Br⁺ fragment ion production via e⁻ + TaCl4Br → TaCl4 + Br⁺ + 2e⁻ in the gas phase by r2SCAN-D4//ωB97X-D3(BJ) (remark: not checked against measurements) => thermochemical threshold at 0 K 14.92 eV
the gas-phase dissociative ionization e⁻ + LaI2(OH) → LaI(OH) + I⁺ + 2 e⁻ by ωB97M-V//ωB97X-D3(BJ) (remark: not checked against measurements; includes a large, rough spin-orbit shift) => thermochemical threshold at 0 K 14.27 eV
dissociative electron attachment to gas-phase GeHF2 yielding GeHF⁻ + F by B2GP-PLYP-D3(BJ)//ωB97X-D3(BJ) (remark: not checked against measurements) => thermochemical threshold at 0 K 2.95 eV
the gas-phase dissociative electron attachment e⁻ + BH2(NMe2) → BH(NMe2)⁻ + H by ωB97M-V//ωB97X-D3(BJ) (remark: not checked against measurements) => thermochemical threshold at 0 K 4.62 eV